Computed values

Within r²SCAN, Ni5Ca2Si4 [#69] is found to have a shear modulus of 48.1 GPa, a Young's modulus of 127 GPa, a Poisson ratio of 0.32, a density of 4.91 g/cm³, a hydrostatic bulk modulus of 110 GPa and a universal anisotropy index of 1.4.
Within r²SCAN, RhCuS2 [#11] is found to have a shear modulus of 28.2 GPa, a Young's modulus of 77.7 GPa, a Poisson ratio of 0.38, a density of 5.31 g/cm³, a hydrostatic bulk modulus of 101 GPa and a universal anisotropy index of 4.1.
Within r²SCAN, SnPdPr [#62] is found to have a shear modulus of 36.2 GPa, a Young's modulus of 95.5 GPa, a Poisson ratio of 0.32, a density of 8.48 g/cm³, a hydrostatic bulk modulus of 87.2 GPa and a universal anisotropy index of 0.25.
Within r²SCAN+rVV10, Ba8Pd3Au [R-3m] is found to have a shear modulus of 6.4 GPa, a Young's modulus of 16.7 GPa, a Poisson ratio of 0.30, a density of 4.98 g/cm³, a hydrostatic bulk modulus of 12.7 GPa and a universal anisotropy index of 0.70.
Y3Mg2Pd2CuAl [Amm2] was studied in r²SCAN, where its shear modulus equals 28.0 GPa, its Young's modulus equals 75.0 GPa, its Poisson ratio equals 0.34, its density equals 5.47 g/cm³, its hydrostatic bulk modulus equals 76.5 GPa and its universal anisotropy index equals 1.3.
Y6As2TeSe3 [#12] was studied in r²SCAN+rVV10, where its shear modulus equals 47.7 GPa, its Young's modulus equals 119 GPa, its Poisson ratio equals 0.25, its density equals 5.84 g/cm³, its hydrostatic bulk modulus equals 79.3 GPa and its universal anisotropy index equals 1.2.
Sc3Se4 [#12] was studied in r²SCAN, where its shear modulus equals 41.8 GPa, its Young's modulus equals 101 GPa, its Poisson ratio equals 0.21, its density equals 4.66 g/cm³, its hydrostatic bulk modulus equals 57.9 GPa and its universal anisotropy index equals 0.32.
Al5Rh [#140] was studied in r²SCAN, where its shear modulus equals 48.8 GPa, its Young's modulus equals 128 GPa, its Poisson ratio equals 0.31, its density equals 4.00 g/cm³, its hydrostatic bulk modulus equals 108 GPa and its universal anisotropy index equals 0.72.
Within r²SCAN, PtPdRhSc [#47] is found to have a shear modulus of 84.0 GPa, a Young's modulus of 220 GPa, a Poisson ratio of 0.31, a density of 12.1 g/cm³, a hydrostatic bulk modulus of 193 GPa and a universal anisotropy index of 0.52.
Ga2ZnRh [#63] was studied in r²SCAN, where its shear modulus equals 41.9 GPa, its Young's modulus equals 112 GPa, its Poisson ratio equals 0.34, its density equals 8.53 g/cm³, its hydrostatic bulk modulus equals 107 GPa and its universal anisotropy index equals 1.1.
Within r²SCAN, Ca2V2O9 [#15] is found to have a shear modulus of 16.6 GPa, a Young's modulus of 44.3 GPa, a Poisson ratio of 0.33, a density of 2.77 g/cm³, a hydrostatic bulk modulus of 41.5 GPa and a universal anisotropy index of 1.3.
Cr3LiCs2F12 [#166] was studied in r²SCAN+U, where its shear modulus equals 28.3 GPa, its Young's modulus equals 71.5 GPa, its Poisson ratio equals 0.26, its density equals 4.05 g/cm³, its hydrostatic bulk modulus equals 49.1 GPa and its universal anisotropy index equals 0.82.